DFT results

underdense amorphous InGaZnO₄ of density 4.75 g/cm³, In atom (bonded to 5 O; to 4 O without the defect; 3.20 Å from the defect) at interstitial H (charge -1; as a hydroxyl; nearest metals Zn at 2.6 Å, In at 2.7 Å, Ga at 2.7 Å, Zn at 2.8 Å and Ga at 2.9 Å) by LAK on r2SCAN geometries (remark: such values missed their lab check, which had only other elements; a learned potential made the glass; metals trap two of the electrons, and in HSE06 such forms are almost never as stable as charge +1; includes a lasting rearrangement of the glass) => ¹¹⁵In nuclear quadrupole coupling constant (C_Q) -148 MHz
amorphous phase of In-Ga-Zn-O with 2:1:1 cation stoichiometry, In atom (bonded to 5 O; to 4 O without the defect; 3.88 Å from the defect) at interstitial H (charge -1; as H on metal; nearest metals In at 1.8 Å, Zn at 1.9 Å, Zn at 1.9 Å, Zn at 2.3 Å and Ga at 3.2 Å) by r2SCAN meta-GGA (remark: such values missed their lab check, which had only other elements; a learned potential made the glass; usually not the lowest form at this charge) => ¹¹⁵In nuclear quadrupole coupling constant (C_Q) 257 MHz, EFG asymmetry parameter η 0.43
amorphous In-Ga-Zn oxide (In:Ga:Zn = 2:2:1), In atom (bonded to 6 O; to 5 O without the defect; 3.78 Å from the defect) at interstitial H (charge +1; as a hydroxyl; nearest metals Ga at 2.4 Å, In at 2.6 Å, In at 2.7 Å, In at 3.0 Å and Ga at 3.3 Å) by LAK on r2SCAN geometries (remark: such values missed their lab check, which had only other elements; a learned potential made the glass; includes a lasting rearrangement of the glass) => ¹¹⁵In nuclear quadrupole coupling constant (C_Q) -244 MHz
amorphous phase of In-Ga-Zn-O with 3:1:2 cation stoichiometry, In atom (bonded to 5 O; 3.54 Å from the defect) at interstitial H (charge -1; as H on metal; nearest metals Ga at 1.6 Å, In at 2.2 Å, Zn at 3.2 Å, Zn at 3.3 Å and Zn at 3.3 Å) by r2SCAN meta-GGA (remark: such values missed their lab check, which had only other elements; a learned potential made the glass; usually not the lowest form at this charge; the sign means little, as η is near 1) => ¹¹⁵In nuclear quadrupole coupling constant (C_Q) 197 MHz, EFG asymmetry parameter η 0.99
amorphous In-Ga-Zn oxide (In:Ga:Zn = 10:1:1), In atom (bonded to 6 O; 3.17 Å from the defect) at interstitial H (charge -1; as H on metal; nearest metals In at 1.8 Å, In at 1.8 Å, In at 3.2 Å, In at 3.3 Å and In at 3.5 Å) by HSE06 on r2SCAN geometries (remark: such values missed their lab check, which had only other elements; a learned potential made the glass; usually not the lowest form at this charge; includes a lasting rearrangement of the glass; the sign means little, as η is near 1) => ¹¹⁵In nuclear quadrupole coupling constant (C_Q) -119 MHz
amorphous In2O3, In atom (neighbours O at 2.08, 2.13, 2.31, 2.40 and 2.61 Å; H at 1.81 Å; nearest metal In at 3.22 Å; 1.81 Å from the defect) at an O vacancy holding one H (charge +1; as H on metal; the missing O was bonded to 3 In; nearest metals In at 1.9 Å, In at 2.3 Å, In at 2.4 Å, In at 3.4 Å and In at 4.0 Å) by HSE06 on r2SCAN geometries (remark: such values missed their lab check, which had only other elements; a learned potential made the glass) => ¹¹⁵In nuclear quadrupole coupling constant (C_Q) -299 MHz, EFG asymmetry parameter η 0.64
amorphous indium gallium oxide with an atomic In:Ga ratio of 1:1, In atom (neighbours O at 2.08, 2.13, 2.14, 2.17, 2.23 and 2.27 Å; nearest metal Ga at 2.98 Å; 3.66 Å from the defect) at an O vacancy (charge +2; the missing O was bonded to 2 In and 1 Ga; nearest metals In at 2.1 Å, In at 2.4 Å, Ga at 2.6 Å, Ga at 3.6 Å and In at 3.7 Å) by LAK on r2SCAN geometries (remark: such values missed their lab check, which had only other elements; a learned potential made the glass; includes a lasting rearrangement of the glass) => ¹¹⁵In nuclear quadrupole coupling constant (C_Q) -139 MHz, EFG asymmetry parameter η 0.42
amorphous indium zinc oxide with an atomic In:Zn ratio of 1:3, In atom (bonded to 6 O; 3.86 Å from the defect) at an O vacancy holding one H (charge +1; as H on metal; the missing O was bonded to 2 In and 2 Zn; nearest metals Zn at 1.8 Å, Zn at 2.3 Å, In at 2.5 Å, In at 2.6 Å and Zn at 2.8 Å) by LAK on r2SCAN geometries (remark: such values missed their lab check, which had only other elements; a learned potential made the glass) => ¹¹⁵In nuclear quadrupole coupling constant (C_Q) 81 MHz